Computed values

CSi4 (space group Cm), biaxial ε∥ = +0.5%, (0001) plane by DFT (r2SCAN) -> average DOS within approximately ±0.2 eV of the Fermi level 0.083 states/eV per atom
Al5Sb4As (space group R3m) by DFT (PBEsol) -> hole conductivity effective mass (directional harmonic mean) 0.182 m_0